Within transition-state theory on r2SCAN+rVV10, the reaction C6H6O3P* + H* → C6H6 + HO3P* at a full inhibitor layer of phenylphosphonic acid (bound by PhPO3H2 + OH* → PC6H6O3* + H2O; 3.4 per nm²) on amorphous SiO₂ with 4.1 OH per 100 Å² of surface (cell footprint 1.45 nm²) (remark: this method missed its lab check on layers' densities and losses; one patch of a glass that a learned potential made; other bonds change too; the loss may only thin the layer; the slab has a lower form; with estimated vibrations) is found to have a common logarithm of the net per-site reaction rate in s⁻¹ at 150 °C, competition from other reactions ignored of -25.1, a common logarithm of the net per-site reaction rate in s⁻¹ at 250 °C, competition from other reactions ignored of -17.9, a common logarithm of the net per-site reaction rate in s⁻¹ at 350 °C, competition from other reactions ignored of -12.9 and a common logarithm of the net per-site reaction rate in s⁻¹ at 450 °C, competition from other reactions ignored of -9.4.
The reaction O-H* + RuCpEt(CO)2 → O-RuEt(CO)2* + CpH (RuCpEt(CO)2 = dicarbonyl(cyclopentadienyl)(ethyl)ruthenium) on native cobalt oxide, modelled as wurtzite CoO(0001) with 5.7 bridging OH/nm² (cell footprint 1.40 nm²) was studied in optB88-vdW//r2SCAN+rVV10 (remark: not checked against measurements; this method nearly closes the oxide's gap), where its ΔE, separated reactants → adsorbed products equals -0.48 eV, its reaction energy from the separated reactants to the separated products equals -0.12 eV and its energy required to desorb the gaseous product equals 0.36 eV.